{"formula": "α-cristobalite SiO₂(101) slab with 4.9 single Si–OH groups per square nanometer of surface", "case": "reaction O-SiHCl2* + H → O-SiHCl* + HCl (ligand's removal by a hydrogen atom; following O-H* + SiHCl3 → O-SiHCl2* + HCl; the grafted Si is bonded to one O of the surface), computational cell spanning 1.63 nm^2", "xc": "r²SCAN+rVV10", "change in zero-point energy from the adsorbed initial state to the transition state [eV]": 0.02, "vibrational zero-point contribution to the saddle-point energy relative to the reactants at infinite separation [eV]": 0.05, "ΔZPE (separated reactants → separated products) [eV]": 0.10}
{"formula": "2×1-reconstructed Si(001), otherwise H-terminated", "case": "reaction SiH3Cl(g) → SiH2Cl* + H* (dissociative adsorption) at the two atoms of one dimer (bare Ge and bare Ge), 2.36 nm² simulation cell", "xc": "r²SCAN+rVV10", "change in activation energy on including ZPE, with the adsorbed state as the initial state [eV]": -0.04, "change in the transition-state energy on including ZPE, versus separated reactants [eV]": -0.02, "zero-point energy correction to the adsorption energy before reaction [eV]": 0.02, "change in the product's energy relative to the separated reactants on including ZPE [eV]": 0.02}
{"formula": "Si(111), with one H on each top Si atom", "case": "etch step (*Si)3SiH + H2O(g) + H2O(g) → (*Si)2SiH(OH) + *SiH + H2O(g) (H2O breaking the Si-Si back bond, with a second H2O as the proton's relay), 1.15 nm² cell", "xc": "r²SCAN+rVV10", "ZPE(TS) − ZPE(adsorbed state) [eV]": -0.09, "difference in zero-point vibrational energy between the transition state and the separated reactants [eV]": 0.04, "zero-point correction to the co-adsorption energy of both molecules before reaction [eV]": 0.14, "ΔZPE of reaction (separated reactants → separated products) [eV]": 0.02}
{"formula": "adsorbate-free Ge(100)-p(2×2), buckled dimers", "case": "etch step (*Ge)2(*GeF)GeF → the surface without it + GeF2(g) (GeF2 leaving, with its neighbour's F; once the site has reacted with 1 F2), in-plane supercell area: 1.28 nm2", "xc": "r²SCAN+rVV10", "remark": "a structure isn't fully relaxed; it's only for a move to another site; its electronic state is in doubt; the saddle may be that of another motion", "zero-point correction to the activation barrier [eV]": -0.08}
{"formula": "β-Si3N4(0001) with 6.0 NH2 and 6.0 NH per nm²", "case": "etch step (*N)2(*NH)Si(OCH3) + HF(g) + H2O(g) → (*N)2SiF(OCH3)···*NH2 + H2O(g) (HF adding across the Si-N back bond (to *NH), with H2O as the proton's relay), 1.50 nm² cell", "xc": "r²SCAN+rVV10", "ΔE_ZPE, adsorbed reactant to TS [eV]": 0.00, "transition-state ZPVE relative to that of the separated reactants [eV]": 0.19, "zero-point energy correction to the co-adsorption energy of the two reactant molecules [eV]": 0.19, "ΔZPE of reaction (isolated reactants to isolated products) [eV]": 0.14}